Simulation summary

With LAK with a full core hole on r2SCAN geometries, we obtain for an O atom (of a hydroxyl; neighbours In at 2.20 Å (which has 5 O), Zn at 2.26 Å (5 O), In at 2.40 Å (6 O); H at 1.005 Å; 1.0 Å from the defect) at interstitial H (charge +1; as a hydroxyl; nearest metals In at 2.5 Å, In at 2.6 Å, Ga at 2.6 Å, Zn at 2.7 Å and In at 2.7 Å) in a-InGaZnO (In:Ga:Zn = 2:1:3) (remark: such values missed their lab check; a learned potential made the glass) an O K-edge absorption onset shift relative to the same atom without the defect of 1.96 eV and a shift in the center of gravity of the O K-edge absorption relative to the same atom without the defect of 1.08 eV.